Simulation summary

Ti3Zn3N in Fd-3m
functional: r2SCAN
shortest Ti–N distance: 2.11 Å
shortest Zn–Zn distance: 2.47 Å

GdMoN3 in C2/c
functional: r2SCAN
enthalpy of formation: -1.07 eV atom⁻¹

Y4InCBi in Cmcm
functional: r2SCAN
orbital-resolved DOS at E_F for Y 4d (eV⁻¹ per Y atom): 0.15
orbital-resolved DOS at E_F for In 5s (eV⁻¹ per In atom): 0.006
orbital-resolved DOS at E_F for In 5p (eV⁻¹ per In atom): 0.11
orbital-resolved DOS at E_F for C 2p (eV⁻¹ per C atom): 0.014
orbital-resolved DOS at E_F for Bi 6s (eV⁻¹ per Bi atom): 0.004
orbital-resolved DOS at E_F for Bi 6p (eV⁻¹ per Bi atom): 0.015

MnIn2Cr2S6 in C2/m
functional: r2SCAN
unscreened plasma frequency: 1.26 eV
v_F,rms: 3.41 ×10⁵ m/s
figure of merit ρ_0λ: 121 ×10⁻¹⁶ Ω m²
lowest Drude plasma frequency: 0.57 eV
Drude plasma energy (maximum over directions): 1.97 eV
resistivity × MFP along the best axis: 52.2 ×10⁻¹⁶ Ω m²

CaCrRuP2 in I-4m2
functional: r2SCAN
average Bader volume per Ca atom: 12.7 Å3
average Bader volume per Cr atom: 11.2 Å3
average Bader volume per Ru atom: 17.9 Å3
average Bader volume per P atom: 19.1 Å3

RuPdAl2 in Fm-3m
functional: r2SCAN
enthalpy of formation: -0.85 eV atom⁻¹

Sc2TiPt9 in P4/mmm
functional: r2SCAN
modulus of rigidity: 104 GPa
Young's modulus E: 271 GPa
Poisson's ratio: 0.30
mass per unit volume: 16.9 g/cm³
bulk modulus: 231 GPa
universal anisotropy index A^U: 0.27

Li2HfTiPd2In2 in P-4m2
functional: r2SCAN
volume: 16.4 Å³ per atom